Simulation summary

BaYTl2 in P4/mmm by r2SCAN+rVV10 -> shear modulus 21 GPa, Young's modulus 54 GPa
monoclinic FeAsO4 in P21/c, #14 by r2SCAN+U -> shear modulus 41 GPa, Young's modulus 105 GPa
A15 Ta3Sb by r2SCAN meta-GGA -> shear modulus 92 GPa, Young's modulus 239 GPa
DyP in Fm-3m, #225 by r2SCAN meta-GGA -> shear modulus 66 GPa, Young's modulus 161 GPa